Calculated properties

* MoNbTaW (Cmm2): r2SCAN atomic volume 17 Å³/atom
* Cd4MgS2Se3 (Imm2): HSE06 computed Eg 2.0 eV
* Na2Rb2STe (P4mm): PBEsol+D3(BJ) atomic volume 30 Å³/atom
* Cd2In3GaO8 (R-3m): PET-OMAD-S (machine-learned potential) atomic volume 13 Å³/atom
* Li3S4Ta (P-43m): LDA E_form -1.2 eV per atom
* IMgRbTe (P3m1): r2SCAN E_form -1.4 eV per atom
* Ti4ZnInC2 (P-6m2): r2SCAN atomic volume 14 Å³/atom
* Ga2Pt3Sr (P6/mmm): HSE06 (remark: without LO-TO splitting) maximum zone-center phonon frequency (no LO-TO splitting) 239 cm⁻¹
* Heusler HfPd2Sn (Fm-3m): SevenNet-l3i5 (machine-learned potential) E_form -0.7 eV per atom
* AuMg2Rh (P4/mmm): optB88-vdW computed Eg 0.0 eV
* Al4As8Ga3In (R3m): GFN1-xTB (tight binding) atomic volume 23 Å³/atom
* IrNa2Ni (R3m): HSE06+D3(BJ) computed Eg 0.0 eV
* CsNbO3 (R3m): PBEsol E_form -2.5 eV per atom
* rock-salt CaO, -1% biaxial strain in the (110) plane: LDA strain energy per atom 2.218 meV/atom, average in-plane stress (tensile positive) -2.743 GPa
* Mg2Pd3Zn (P4/mmm): r²SCAN+SOC electronic DOS in a window of about ±0.2 eV centered on the Fermi energy 0.288 states/eV per atom
* Al6LuTi (P-6m2): r2SCAN crystallographic density Dx 4.744 g/cm^3, mean nearest-neighbor separation 2.795 Å, lattice parameter a 5.761 Å, unit-cell edge length c 4.686 Å, average distance from the Lu site to its 12 nearest neighbors 2.909 Å
* Ca2H4Pt (I4/mmm): HSE06 crystallographic density Dx 5.365 g/cm^3, mean nearest-neighbor separation 1.995 Å, lattice parameter a 3.586 Å, unit-cell edge length c 13.45 Å, average distance from the Ca site to its 8 nearest neighbors 2.407 Å
* FrI3Mg (P63/mmc): OFR2 atomic volume 40 Å³/atom
* Au2F6Ti (P-31m): MS2 electron effective mass 0.80 m0
* Al6Nb2Ni3Rh (I4mm), at 10 GPa: PET-MAD-S 1.6 (machine-learned potential) lowest Γ-point phonon frequency excluding acoustic modes (imaginary reported as negative) 137.3 cm⁻¹
* PdPt6Ti (P4/mmm), -1% biaxial strain in the (001) plane: EAM (force field) (remark: without LO-TO splitting) maximum zone-center phonon frequency (no LO-TO splitting) 254 cm⁻¹
* PtS6SnZr (P3m1): HSE06+D3(BJ) (remark: without LO-TO splitting) maximum zone-center phonon frequency (no LO-TO splitting) 384 cm⁻¹
* AuO4Sb (I-4): PBEsol elastic stiffness constant C11 111.3 GPa, elastic stiffness constant C12 -27.36 GPa, elastic stiffness constant C13 33.04 GPa, elastic stiffness constant C33 44.90 GPa, elastic stiffness constant C44 15.82 GPa
* Br4CsRb (C2/m): PBEsol aggregate shear-wave velocity VS 0.951 km/s, Debye temperature from elastic constants 91.49 K
* Cd5Ag (P4/mmm): optB88-vdW electronic DOS in a window of about ±0.2 eV centered on the Fermi energy 0.384 states/eV per atom
* InAlPBi (Pmc21): optB88-vdW E_form -0.1 eV per atom
* Ge2S10Sn3 (P-3m1): HSE06 computed lowest direct bandgap 1.634 eV
* GaAs (P63/mmc), on the lattice of AlAs: LDA electronic DOS in a window of about ±0.2 eV centered on the Fermi energy 0.406 states/eV per atom, mean Fermi speed 8.226 10⁵ m/s
* Al3Ga (Cmmm): SCAN+rVV10 electronic DOS in a window of about ±0.2 eV centered on the Fermi energy 0.369 states/eV per atom
* La2FeCoO6 (R-3): r²SCAN+rVV10 (remark: doubtful) hole effective mass mh* harmonically averaged over directions 3.634 m0
* zinc-blende CdSe (F-43m): PBEsol (remark: doubtful) linear CTE α_avg (300 K) 3.940 ppm/°C; vs lab value: CdSe (P63mc): linear thermal expansion coefficient = 3.8 10⁻⁶/K (300 K)
* ILi4N (R-3m), on the lattice of Li4NBr: DD-RSH-CAM computed Eg 3.2 eV